DFT results

r2SCAN predicts that NiGe2 [Pnnm] (remark: without LO-TO splitting) has a maximum zone-center phonon frequency (no LO-TO splitting) of 272 1/cm.
LDA gives AuYTe2 [R-3m] (remark: without LO-TO splitting) a maximum zone-center phonon frequency (no LO-TO splitting) of 231 1/cm.
PET-OMAD-S (machine-learned potential) gives Mg6HgO7 [Immm] (remark: without LO-TO splitting) a maximum zone-center phonon frequency (no LO-TO splitting) of 617 1/cm.
HSE06 gives LuAsTe [P4/nmm] (remark: without LO-TO splitting) a maximum zone-center phonon frequency (no LO-TO splitting) of 157 1/cm.